{"compound": "NbZr2HfS8", "space_group": "Pmm2", "method": "GGA-PBE", "remark": "doubtful", "density of states within about 0.4 eV of the Fermi energy [states/eV per atom]": 0.335}
{"compound": "SnS2", "system": "2D form, +3% equibiaxial in-plane strain", "method": "TPSS", "calculated min. direct gap [eV]": 1.924}